Calculated properties

Compound & Functional & Remark & Result \\
\hline
O-covered V–Cu–V(110) surface under a strain of -4.95% & r2SCAN (VASP) & - & O adsorption energy at 1/4 ML -5.15 eV; O adsorption energy from 1/4 to 1/2 ML -4.11 eV; O adsorption energy from 1/2 to 1 ML -3.25 eV \\
In substituting for Si in atomic layer 1 of the interface between amorphous Co0.50Si0.50 and Si (site 2, coordinated by 3 Co and 4 Si, sample 1) & a tunnelling model on r2SCAN (our DFT code, on VASP's structure) & - & log10 of the contact resistivity in Ω cm² -9.17 \\
insertion of CHF into the H3C–GeH3 bond & r2SCAN (Psi4) & - & insertion barrier 18.54 kJ/mol; reaction energy -351.48 kJ/mol; singlet-triplet gap of the attacker 11.75 kJ/mol \\
interfacial Ge migration in Si(001)/SiO2 (model A, path O-Si⁴⁺-O, site 19, Si-O-Si angles 144°, 155°) & HSE & - & formation energy relative to the atom in crystalline Si 2.91 eV; energy change in the hop 1.24 eV; migration barrier 1.88 eV \\
atomic oxygen on the Ni monolayer supported on Os(0001) at a strain of -3% & r2SCAN (VASP, four layers) & may be unconverged & change in work function at 1/4 ML 0.79 eV \\
C migration along the NH–Si⁴⁺–O path (NH replacing O) at the Si(001)/SiO2 interface (model A, around site 25, Si–O–Si angles of 148° and 114°) & HSE06 (VASP, on relaxed structures) & - & energy change in the hop 1.58 eV; migration barrier 4.39 eV \\
Σ9(221) grain boundary in Cu with C in hole 1 and C for its roomy atom, in a 2-fold cell & PET-MAD (a learned potential) & - & segregation energy per defect -0.948 eV; boundary energy 0.0832 J/m²; excess volume 0.546 Å \\
amorphous Ti0.50(Si,Ge)0.50 contact to Si0.5Ge0.5 with Sb replacing Ge in the film (wide sample 6, site 9, neighbouring atoms 4 Ti, 1 Ge and 1 Si) & PET-MAD (a learned potential, unrelaxed) & - & segregation energy from the bulk -1.32 eV \\
Σ = 7 (123) boundary in Ir with Cl inserted into interstice 1 & PET-MAD (a learned potential) & - & segregation energy per defect -1.63 eV; excess volume 1.22 Å \\
Se hopping along O-Si⁴⁺-O at a Si(001)/SiO2 interface, model B (around 21: Si-O-Si 150° and 141°) at -1.5% strain & PET-MAD (a learned potential) & - & energy change in the hop -0.854 eV; migration barrier 0.358 eV \\
B substituting for Si on the film side of the interface between Si and amorphous Ti0.50Si0.50 (sample 8, site 11, coordinated by 7 Ti and 2 Si) & PET-MAD (a learned potential, unrelaxed) & - & segregation energy from the bulk -1.03 eV \\
Al substituting for Si in atomic layer 1 of the interface between amorphous Ti0.50Si0.50 and Si (site 2, coordinated by 2 Ti and 2 Si, sample 10) & a tunnelling model on r2SCAN (VASP, relaxed) & - & log10 of the contact resistivity in Ω cm² -8.81 \\
Ru(11-24) GB with C_i at site 2 & r2SCAN (our DFT code, on a learned potential's structure) & - & specific resistance 0.5516 fΩ m² \\
wide sample 7 of the contact of amorphous Ti0.50(Si,Ge)0.50 on Si0.5Ge0.5 with Ge replaced by Ga at plane 3, site 5 (2 Ge and 2 Si neighbours) & a tunnelling model on HSE06+SOC (our DFT code) & - & log10 of the contact resistivity in Ω cm² -9.24 \\
phosphorus incorporated interstitially in an amorphous Pt0.50Si0.50 film contacting Si (site 3 of sample 3, with 5 platinum and 3 silicon neighbors) & PET-MAD (a learned potential, unrelaxed) & - & segregation energy from the bulk 2.84 eV \\
O/V(1 ML)/Tc/V(110) system & HSE06 (our DFT code) & - & O adsorption energy at 1/4 ML -5.62 eV; O adsorption energy from 1/4 to 1/2 ML -4.63 eV; change in work function at 1/4 ML -0.19 eV \\